DFT results

Crystal & Case & Theory & Remark & Result \\
\hline
MoH_ads + H_ads -> Mo_ads + H$_{2}$_ads on Mo$_{3}$Si(110) (Si-terminated) & - & harmonic transition-state theory on rev-vdW-DF2 & this method missed its lab check on barriers; the saddle is only one stage's, and another may be higher; DFT didn't follow the whole path & log10 of the forward rate constant in site⁻¹ s⁻¹ at 200 °C and unit coverages 4.0; log10 of the forward rate constant in site⁻¹ s⁻¹ at 300 °C and unit coverages 5.7; log10 of the forward rate constant in site⁻¹ s⁻¹ at 400 °C and unit coverages 6.9; log10 of the site-normalized backward rate constant in s⁻¹ at unit coverages, 300 °C 6.3 \\
NH$_{3}$* on Al-terminated RuAl(100) & - & RPBE//rev-vdW-DF2 & the same calculation in rev-vdW-DF2 missed its lab check on binding energies & G$_{ads}$ (harmonic), 10 Pa, 200 °C 0.55 eV; G$_{ads}$ (harmonic), 10 Pa, 300 °C 0.77 eV; G$_{ads}$ (harmonic), 10 Pa, 400 °C 0.98 eV \\
anatase TiO2 with 2 La for Ti and 1 O vacancy in 16 formula units & lowest arrangement found, stress-free, space group Pm, the ideal anatase cell's axes a ≤ b & DFT-LDA & not checked against measurements; the anatase cell is partly reconstructed; an anion lies between two sites, so this means little; functionals give different space groups; the cell is polar, so this may be a frozen ferroelectric's response; includes local shifts around the defects & ionic polarisation using formal charges 16.5 μC cm⁻² \\
dissociation of adsorbed CH$_{3}$C(O)CHC(CH$_{2}$)O into adsorbed CH$_{3}$C(O)CHCCH$_{2}$ and O on the Al/Ir-terminated IrAl(110) surface & - & harmonic transition-state theory on rev-vdW-DF2 & this method missed its lab check on barriers & log10 of the forward rate constant in s⁻¹ at 200 °C 2.9; log10 of the forward rate constant in s⁻¹ at 300 °C 4.7; log10 of the forward rate constant in s⁻¹ at 400 °C 5.9; log10 of the site-normalized backward rate constant in s⁻¹ at unit coverages, 300 °C 3.6 \\
bare Co(0001) & MoO2Cl2 adsorbed on a full inhibitor layer of aniline (bound by aniline → C6H6N* + ½ H2; 2.0 per nm²), less one molecule per cell,, 1.47 nm² cell, gas at 10 Pa & transition-state theory on optB88-vdW//r2SCAN+rVV10 & not checked against measurements; with estimated vibrations & log10 of the equilibrium site occupancy (fraction of sites) by the intact molecule at 400 °C, neglecting reactions 0.0 \\
intralayer interstitial Li in free-standing monolayer WSe$_{2}$ (2H phase) & - & r2SCAN+rVV10 & the same atoms are lower as another defect; not checked against measurements & binding energy of the free neutral atom to the sheet (positive if bound) -1.72 eV \\
a-In-Zn-O (cation ratio In:Zn = 1:2) & Zn atom (bonded to 4 O; 3.43 Å from the defect) at an O vacancy holding one H (charge +1; as H on metal; the missing O was bonded to 2 In and 2 Zn; nearest metals Zn at 2.0 Å, Zn at 2.1 Å, In at 2.1 Å, In at 2.4 Å and Zn at 3.4 Å) & r2SCAN meta-GGA & such values missed their lab check; a learned potential made the glass; the sign means little, as η is near 1 & ⁶⁷Zn NQCC (C_Q) -16.5 MHz; asymmetry parameter of the nuclear quadrupole interaction 0.92 \\
a-In-Ga-O (cation ratio In:Ga = 1:5) & 108 O atoms, quenched structure 2, no defects & r2SCAN meta-GGA & not checked against measurements; a learned potential made the glass & average initial-state chemical shift in O 1s binding energy for the 54 sites that are 3-fold coordinated by gallium, referenced to the mean over all oxygen sites 0.05 eV; mean initial-state O 1s core-level shift (CLS) of the 6 sites with 2 In and 1 Ga nearest neighbours, relative to the mean binding energy of all O sites -0.33 eV; mean initial-state O 1s core-level shift (CLS) of the 9 sites with 2 In and 2 Ga nearest neighbours, relative to the mean binding energy of all O sites 0.14 eV; mean initial-state O 1s core-level shift (CLS) of the 31 sites with 1 In and 2 Ga nearest neighbours, relative to the mean binding energy of all O sites -0.05 eV; mean initial-state O 1s core-level shift (CLS) of the 5 sites with 1 In and 3 Ga nearest neighbours, relative to the mean binding energy of all O sites -0.07 eV \\